Computed values

r2SCAN run on tetragonal AlCoCu in I4mm, -1.2% uniaxial strain along [110] finished: average transverse strain = 0.397 %
r2SCAN run on 2H-ScCuO2 in P63/mmc, -2% uniaxial strain along [0001] finished: average transverse strain = 0.754 %
r2SCAN run on V2Ru3Zn in P4/mmm, -1.6% uniaxial strain along [001] finished: average transverse strain = 0.467 %
r2SCAN run on tetragonal AlN (aluminum nitride) in P42/mnm, +3% uniaxial strain along [110] finished: average transverse strain = -0.546 %
HSE06 run on tetragonal SnSe2 (tin(IV) selenide) in I-42d, -3% uniaxial strain along [110] finished: average transverse strain = 0.647 %
r2SCAN run on hexagonal MoN (molybdenum mononitride) in P63/mmc, +1.5% uniaxial strain along [0001] finished: average transverse strain = -0.353 %
r2SCAN run on hexagonal SZr2 in P63/mmc, +1.5% uniaxial strain along [0001] finished: average transverse strain = -0.430 %
r2SCAN run on Li2Ta2SeS3 in P3m1, -1.5% uniaxial strain along [1-100] finished: average transverse strain = 0.324 %
r2SCAN run on tetragonal Cu2O2Sr in I41/amd, -1% uniaxial strain along [001] finished: average transverse strain = 0.517 %
r2SCAN run on tetragonal ordered Ir3Si0.5Ge0.5 in I-42m, +1.5% uniaxial strain along [001] finished: average transverse strain = -0.471 %
r2SCAN+D3(BJ) run on 1T-silicon ditelluride, +1% uniaxial strain along [11-20] finished: average transverse strain = -0.390 %
r2SCAN run on rhombohedral AlInS3 in R3c, -4.5% uniaxial strain along [0001] finished: average transverse strain = 1.066 %
r2SCAN run on B2PSb in R3m, +1% uniaxial strain along [0001] finished: average transverse strain = -0.110 %
r2SCAN run on trigonal ordered ZnS0.5Se0.5 in P3m1, +2.25% uniaxial strain along [0001] finished: average transverse strain = -0.498 %
r2SCAN run on rhombohedral B6TaW2 in R-3m, -1.5% uniaxial strain along [11-20] finished: average transverse strain = 0.417 %
r2SCAN run on trigonal ordered Ga0.25Al0.75N in P3m1, +2.4% uniaxial strain along [0001] finished: average transverse strain = -0.419 %
HSE06 run on trigonal Al3InP2Sb2 in P3m1, +1% uniaxial strain along [1-100] finished: average transverse strain = -0.238 %
r2SCAN run on 8H-silicon carbide in P63mc, +1.5% uniaxial strain along [1-100] finished: average transverse strain = -0.199 %
r2SCAN run on Zr4CdGa in I422, +1% uniaxial strain along [110] finished: average transverse strain = -0.360 %
r2SCAN run on Hf2V3Co in R-3m, +1% uniaxial strain along [11-20] finished: average transverse strain = -0.322 %
r2SCAN run on tetragonal GeMg2SiSr2 in P4mm, -0.75% uniaxial strain along [110] finished: average transverse strain = 0.167 %
r2SCAN run on tetragonal Cu4Ti3 in I4/mmm, +0.5% uniaxial strain along [001] finished: average transverse strain = -0.172 %
r2SCAN+D3(BJ) run on rhombohedral ordered GaSe0.5S0.5 in R3m, +0.5% uniaxial strain along [1-100] finished: average transverse strain = -0.115 %
r2SCAN run on hexagonal FeGe in P6/mmm, -1.2% uniaxial strain along [1-100] finished: average transverse strain = 0.268 %
r2SCAN run on tetragonal ordered Sn0.1Ge0.3Si0.6 in I-4m2, -1% uniaxial strain along [110] finished: average transverse strain = 0.273 %
r2SCAN run on tetragonal ordered BeS0.5Se0.5 in P-4m2, +0.8% uniaxial strain along [110] finished: average transverse strain = -0.222 %
r2SCAN run on tetragonal AlC2Hf in P4/mmm, -1.2% uniaxial strain along [001] finished: average transverse strain = 0.273 %
r2SCAN run on tetragonal AlB3N4 in P-4m2, -1.5% uniaxial strain along [110] finished: average transverse strain = 0.372 %
r2SCAN run on trigonal CsF6HgY in P312, +1% uniaxial strain along [0001] finished: average transverse strain = -0.202 %
r2SCAN run on trigonal ordered Mg0.25Zn0.75O in P3m1, +0.75% uniaxial strain along [0001] finished: average transverse strain = -0.286 %
HSE06+D3 run on β-indium monoselenide, -1% uniaxial strain along [1-100] finished: average transverse strain = 0.183 %
r2SCAN run on trigonal Cu2P2Zr in P-3m1, +3% uniaxial strain along [0001] finished: average transverse strain = -0.712 %